Calculated properties

1. MgMn₃SSe₃ in P3m1: WC (remark: doubtful: it includes the strain energy of another functional's geometry) E_form -0.46 eV/atom
2. Pt3Ni3Mg2 in Pmmm: DFT-r2SCAN E_form -0.41 eV/atom
3. TiIr₂ in Cmmm: DFT-r2SCAN unit cell dimension a 3.869 angstrom, unit-cell edge length b 11.89 angstrom, c-axis lattice parameter 3.787 angstrom, ρ_calc 16.48 g cm⁻³, mean nearest-neighbour distance 2.674 angstrom, minimum nearest-neighbour distance for Ir 2.648 angstrom
4. Rb₂Al₂BiAsH₂ in Pm, uniaxial strain ∥ [010]: -0.8%: DFT-r2SCAN E_strained − E_unstrained 0.321 meV/atom, σ_uniaxial (tensile > 0) -0.464 GPa
5. Rb4AgH5 in R-3m: SevenNet-0 (machine-learned potential) min. optical phonon freq. at Γ (imag. as negative) -495.8 1/cm
6. Ga₃B₂SbN₃As₃ in P31m: DFT (LDA) DOS near E_F (about ±0.4 eV) 0.214 states/eV per atom
7. Ni₃Ag in Pmm2: HSEsol DOS near E_F (about ±0.2 eV) 0.317 states/eV per atom, DOS spin polarization near E_F -31.42 %, largest local magnetic moment (spin contribution) 0.891 μ_B
8. C₁₆H₆Cl₂N₄ in P2₁/c, under an applied pressure of 2 GPa: rVV10 (remark: without LO-TO splitting) highest phonon wavenumber at q = 0 (without LO–TO splitting) 3137 1/cm
9. K₈AgAuBr₆ in Immm: DFT-HSE06 volume 38.4 A^3/atom
10. CuFeCl₃Br in P1: DFT-PBEsol volume 25.8 A^3/atom
11. K₂AgLaCl₆ in Fm3̄m: DFT (LDA) volume 29.8 A^3/atom
12. MnCo₂PtNi₄ in P4/mmm: DFT-PBEsol calculated E_g 0.00 eV
13. YWAs3 in P21/m, -1% biaxial strain in the (001) plane: MACE-MPA-0 (machine-learned potential) E_strained − E_unstrained 0.499 meV/atom, ⟨σ_∥⟩ (tension positive) -0.254 GPa
14. isoferroplatinum (FePt₃): DFT-PBEsol (remark: not the ground state) unit cell dimension a 3.856 angstrom, ρ_calc 18.56 g cm⁻³, mean nearest-neighbour distance 2.727 angstrom, d_min(Fe–first shell) 2.727 angstrom, longest Fe bond length in the first coordination shell 2.727 angstrom [expt.: a = 3.866 Å (isoferroplatinum), density = 18.42 g/cm³ (isoferroplatinum, calculated from X-ray cell)]
15. TiHfCN in P4/mmm: DFT-r2SCAN min. optical phonon freq. at Γ (imag. as negative) 224.7 1/cm
16. Hf₂NiAl₃ in R3̄m: TM E_form -0.55 eV/atom
17. Na₂FeH₄ in I4/mmm: PET-OMat-S (machine-learned potential) E_form -0.11 eV/atom
18. LaCuZnGe₂ in I4̄m2, using the SrCuZnGe₂ cell parameters: BEEF-vdW DOS near E_F (about ±0.2 eV) 0.498 states/eV per atom
19. Cr₅Ga₂C₃ in R3̄m: DFT-r2SCAN DOS near E_F (about ±0.2 eV) 0.946 states/eV per atom
20. NbCuAl in Imma: DFT-HSE06 DOS near E_F (about ±0.2 eV) 0.392 states/eV per atom, VRH shear modulus G 102.5 GPa, Young's modulus (Voigt–Reuss–Hill average) 254.6 GPa, Hill-averaged Poisson ratio 0.242, longitudinal sound velocity v_l (polycrystalline) 6.570 km/s, transverse sound velocity v_t of the polycrystalline aggregate 3.834 km/s
21. LiTaRhTl in F4̄3m: DFT-r2SCAN average electron effective mass 2.92 m0
22. Ta₆ZrRu in I4/mmm: PET-MAD-S 1.6 (machine-learned potential) VRH shear modulus G 55.34 GPa, Young's modulus (Voigt–Reuss–Hill average) 148.2 GPa, elastic tensor component C11 231.6 GPa, elastic tensor component C12 112.4 GPa, elastic tensor component C13 118.7 GPa, elastic tensor component C33 218.5 GPa
23. BaAuSn3 in I4mm: DFT-HSE06 DOS near E_F (about ±0.2 eV) 0.200 states/eV per atom
24. NiAs-type PtSn, +3.6% shear, axes [112̄0] and [11̄00]: DFT-PBEsol calculated E_g 0.00 eV [expt.: unstrained PtSn (B8_1, P63/mmc): band gap = 0 eV (a metal, no gap)]